Al₃W [I4/mmm, tetragonal]
functional: GGA-PBEsol
density: 7.367 g/cm³
mean distance to the nearest neighbour: 2.696 Å
lattice constant a: 3.813 Å
lattice constant c: 8.209 Å
mean distance from the W site to its 12 nearest neighbours: 2.766 Å

AgCuKI₃ [Pmm2, orthorhombic]
functional: PBE+D3
mean electron mass: 0.21 m_e

InCu₂Ag [F-43m, cubic]
functional: GGA-PBE
density: 9.088 g/cm³
mean distance to the nearest neighbour: 2.748 Å
lattice constant a: 6.347 Å
mean distance from the In site to its 8 nearest neighbours: 2.748 Å

TiGe [P63/mmc]
functional: rSCAN
volume: 21 Å³/atom

GaSc₃O₆ [R3, rhombohedral]
functional: PBEsol0
computed band gap: 6.9 eV

Rb2AuGaCl6 [Fm-3m]
functional: HSE03
computed smallest direct gap: 0.209 eV

Ag₂Mg [Fd-3m, cubic]
functional: PET-MAD-S 1.6 (machine-learned potential)
lowest optical phonon at the zone centre (negative if imaginary): -30.77 cm⁻¹

AgAu2N [P4/mmm], +1% biaxial strain in the (001) plane
functional: PW91
energy relative to the unstrained cell: 2.669 meV/atom
mean in-plane stress, positive in tension: 2.202 GPa

GeSnSSe [Amm2, orthorhombic], at 6 GPa
functional: r2SCAN meta-GGA
remark: doubtful
mean distance from the Ge site to its first shell of neighbours: 2.323 Å

InScYN₃ [Imm2, orthorhombic]
functional: r2SCAN meta-GGA
energy relative to the C2/m order with 57% unlike pairs: 0.051 meV/atom

AlTlTe₂ [I4/mcm, tetragonal]
functional: GGA-PBEsol
lowest optical phonon at the zone centre (negative if imaginary): 22.79 cm⁻¹

wurtzite zinc telluride [P6₃mc, hexagonal]
functional: DFT-LDA
lowest optical phonon at the zone centre (negative if imaginary): 40.83 cm⁻¹

PbSi₇C₈ [R3m, rhombohedral], -0.5% biaxial strain in the (0001) plane
functional: GGA-PBEsol
volume: 11 Å³/atom

CuCo₃ [I4/mmm, tetragonal], -0.8% biaxial strain in the (110) plane
functional: PET-OMat-S (machine-learned potential)
energy relative to the unstrained cell: 1.493 meV/atom
mean in-plane stress, positive in tension: -2.694 GPa

Ge₂SiC [P-6m2, hexagonal]
functional: rev-vdW-DF2
remark: without LO-TO splitting
top optical phonon: 486 cm-1

In2GaAs3 [P63mc]
functional: PET-MAD-S 1.6 (machine-learned potential)
volume: 27 Å³/atom